## hashemite (BaCrO4), (100) facet, d_slab = 9.0 Å
DFT (r2SCAN) results
surface energy: 0.54 J/m2